{"compound": "ScBN2", "space_group": "P3m1", "method": "PBE", "unit-cell parameter a [Å]": 3.085, "c [Å]": 4.982, "density ρ [g/cm³]": 3.389, "average nearest-neighbor distance [Å]": 1.696}
{"compound": "In2GaAl5N8", "space_group": "P3m1", "system": "-0.8% biaxial strain in the (0001) plane", "method": "PBE", "unit-cell parameter a [Å]": 3.216, "c [Å]": 21.28, "density ρ [g/cm³]": 4.761, "average nearest-neighbor distance [Å]": 1.930, "shortest Ga–X distance (X in the first shell) [Å]": 1.943, "longest Ga–X distance (X = first-shell neighbor) [Å]": 1.971}